{"compound": "NbSi2", "space_group": "P6222", "system": "W on Si's site", "method": "r2SCAN", "relaxation volume V_rel calculated with a supercell of 243 lattice sites [Å3]": 6.1, "minimum interatomic distance between the defect atom and Si [Å]": 2.63, "off-center displacement of the W defect atom [Å]": 0.14, "Bader charge of the W defect atom [e]": -0.03}
{"compound": "4H-SiC", "system": "H(i)-C(i) associate, ground-state configuration in each charge state", "method": "r2SCAN", "remark": "not checked against measurements", "relaxation volume (charge state +1, electron reservoir at the VBM) [Å3]": 13.6, "relaxation volume in charge state +1 with the Fermi level at the conduction band minimum [Å3]": 14.0, "change in formation energy per unit tensile biaxial strain in the (001) plane for charge state +1 with the Fermi level at the valence band maximum [meV/%]": -382, "rate of change of the formation energy with uniaxial-stress tensile strain along [100], q = +1, Fermi energy at the valence band edge, lowest value over orientations [meV/%]": -185, "max. dE_f/dε over orientations (uniaxial stress ∥ [100], tensile ε > 0, q = +1, EF = E_VBM) [meV/%]": -88}
{"compound": "alpha-quartz SiO2", "system": "point defect P(O), ground-state configuration in each charge state", "method": "r2SCAN", "remark": "the spin is unsure; not checked against measurements", "relaxation volume (charge state +1, electron reservoir at the VBM) [Å3]": 19.7, "relaxation volume in charge state +1 with the Fermi level at the conduction band minimum [Å3]": 34.6}
{"compound": "face-centered cubic Ir", "system": "v(Ir)-Si(Ir) associate, in the lowest-energy configuration along its migration path", "method": "r2SCAN", "remark": "the same calculation in PBEsol missed its lab check", "V_rel [Å3]": -6.8}